Computed values

thermal ALD of NiSi on Ni/Si-terminated NiSi(111) from NiCp2, then SiH3Cl (doses: 10 Pa for 2 s then 100 Pa for 10 s, with 5 s purges) was studied in a mean-field microkinetic model on optB88-vdW//rev-vdW-DF2 (worse than guessing on published processes) (remark: this model missed its lab check; the model has no sink for the precursor's carbon, so any that stays limits growth; no growth of NiSi, with solid C favoured; that may be false, as this functional puts deposition too far uphill), where its net per-cycle Ni growth at 300 °C equals 0.00 atoms/nm² and its net per-cycle Si growth at 300 °C equals 0.00 atoms/nm².